Calculations on Zn6Gd2Ca [#191] with MACE-MPA-0 (machine-learned potential) yield a lowest optical phonon frequency at Γ (imaginary shown as negative) of 63.94 1/cm.

Calculations on 1T-niobium(IV) selenide (under uniaxial strain of +1.2% in the [11-20] direction) with r2SCAN+D3(BJ) yield a mean strain normal to the load axis of -0.258 %.

With MS-B86bl, we obtain for PdNbTa [#129] a 589 nm reflectivity of 58.17 %, a 589 nm refractive index of 3.834, a k (589 nm) of 3.646, a 193 nm refractive index of 1.198 and a k (193 nm) of 2.730.

Calculations on Pd2ScCaAs2 [#164] with PBEsol+SOC yield an average DOS within approximately ±0.2 eV of the Fermi level of 0.347 states/eV per atom.

Calculations on In8Au [#139] with PBEsol yield an E_f of -0.02 eV/atom.

With rVV10, we obtain for Pt2VSSe5 [#156] (lattice parameters set to TaPt2SSe5 values) an elastic stiffness constant C13 of 22.17 GPa, an elastic stiffness constant C33 of 22.06 GPa, an elastic stiffness constant C44 of 12.07 GPa, a maximum local spin moment of 1.409 Bohr magnetons and an isotropic Poisson ratio (VRH) of 0.287.

With PBEsol, we obtain for AuSc2Mg2 [#139] a calculated band-gap energy of 0.00 eV.

With LDA, we obtain for CuGa2PS2 [I-4m2] an electron band mass of 0.10 mₑ.

With r2SCAN-L, we obtain for Ta2BSe2 [R-3m] (remark: doubtful: it includes the strain energy of another functional's geometry) an E_f of -0.85 eV/atom.

With PET-OMat-S (machine-learned potential), we obtain for Cu3Ta2 [#129] a volume of 14.5 Å^3/atom.

With LDA, we obtain for Pt2SnS2Se4 [#156] (under uniaxial strain of -0.75% in the [0001] direction) a calculated band-gap energy of 0.00 eV.

Calculations on Pd4MgSr2Sb3 [#115] with PBEsol yield an E_f of -0.81 eV/atom.